{"compound": "Si dangling bond back-bonded to one Ge, one O and one Si near the interface of HfO2/SiO2 on Si0.75Ge0.25(001) pseudomorphically strained to Si", "system": "0.6 Å into the Si0.75Ge0.25 from interface 1, the upper (001) face of Si0.75Ge0.25 against SiO2, total charge +1, reaction: Si-H → H in one of that atom's back bonds", "method": "HISS", "remark": "one path at one site in one model; the end is hardly a minimum; the same calculation in HSE06 missed its lab check", "energy of the final state relative to the neutral passivated site alone and a hole at the valence edge of Si0.75Ge0.25 [eV]": 2.05}